{"formula": "Nb5Hf", "sg": "C2/m", "case": "-1.5% uniaxial strain along [100]", "xc": "SOGGA11", "mean density of states in a window of roughly ±0.2 eV centred on E_F [states/eV per atom]": 1.457}
{"formula": "Ag5Zn", "sg": "Pmmm, orthorhombic", "xc": "MACE-MPA-0 (machine-learned potential)", "remark": "without LO-TO splitting", "highest phonon wavenumber at q = 0 (without LO–TO splitting) [cm^-1]": 148}
{"formula": "aluminum monoxycarbide", "sg": "P-4m2, tetragonal", "xc": "DFT-PBEsol", "bulk elastic modulus [GPa]": 156}
{"formula": "NiCo2Cd3", "sg": "P4/mmm, tetragonal", "xc": "DFT-PBEsol", "single-crystal elastic constant C13 [GPa]": 122.3, "single-crystal elastic constant C33 [GPa]": 123.4, "single-crystal elastic constant C44 [GPa]": 99.06, "maximum atom-resolved spin moment [μ_B]": 1.055, "VRH Poisson's ratio": 0.380}
{"formula": "B7P2As3Sb2", "sg": "R3m", "case": "+2.4% biaxial strain in the (11-20) plane", "xc": "DFT-PBEsol", "lowest q = 0 optical phonon frequency ν_opt (minus sign if imaginary) [cm^-1]": 62.63}
{"formula": "BaCaSn2O6", "sg": "Imm2", "xc": "DFT (LDA)", "computed E_g (direct) [eV]": 1.774}
{"formula": "LaAlSi", "sg": "P-6m2, hexagonal", "xc": "MS1", "mean density of states in a window of roughly ±0.2 eV centred on E_F [states/eV per atom]": 0.238}
{"formula": "K3Tl2InO6", "sg": "C2/m", "xc": "MACE-MPA-0 (machine-learned potential)", "bulk elastic modulus [GPa]": 72}
{"formula": "MgCdZn2TeSe3", "sg": "Cm, monoclinic", "case": "+0.75% shear strain between [010] and [001]", "xc": "DFT-r2SCAN", "E_strain [meV per atom]": 0.104, "tangential stress [GPa]": 0.168}
{"formula": "Al4P2AsSb", "sg": "P3m1", "xc": "PET-OMat-S (machine-learned potential)", "cell volume per atom [A^3/atom]": 23.6}
{"formula": "Ga2AlP2Sb", "sg": "I-4m2, tetragonal", "case": "at 1.5 GPa", "xc": "DFT-r2SCAN", "lattice constant a [Å]": 4.000, "c [Å]": 16.87, "calculated density [g cm⁻³]": 4.308, "mean nearest-neighbor separation [Å]": 2.416, "shortest Sb nearest-neighbour distance [Å]": 2.572, "maximum first-shell bond length around antimony [Å]": 2.572}
{"formula": "Rb2LiMoF6", "sg": "Fm-3m, cubic", "case": "on the lattice of K2LiMoF6", "xc": "DFT-PBEsol", "computed energy band gap [eV]": 1.78}